| formula | space group | method | formation energy [eV per atom] |
|---|---|---|---|
| tetragonal Al2MgTe4 | I-4 | DFT (r2SCAN) | -0.72 |
| monoclinic Pb3B2O6 | C2/m | r2SCAN+rVV10 | -1.92 |
| monoclinic Ca2Ge2As3P | C2 | hybrid DFT (HSE06) | -0.56 |
| tetragonal samarium vanadate | I41/amd | DFT (r2SCAN) | -3.28 |
| orthorhombic V2FeSe5 | Cmcm | r2SCAN+rVV10 | -0.71 |
| tetragonal potassium tetraperoxotantalate | I-42m | DFT (PBEsol) | -1.49 |
| tetragonal MnCuRbSe2 | I-4m2 | r2SCAN+rVV10 | -0.96 |
| MnSn3 | P-1 | DFT (r2SCAN) | 0.10 |
| rhombohedral SnInTe2 | R-3m | r2SCAN+rVV10 | -0.32 |
| Sr8CrHf7N16 | C2/m | r2SCANh | -1.44 |
| tetragonal Ti3HfAs2 | I4mm | DFT (r2SCAN) | -0.95 |
| rhombohedral Pb3GeI8 | R-3m | r2SCAN+rVV10 | -0.62 |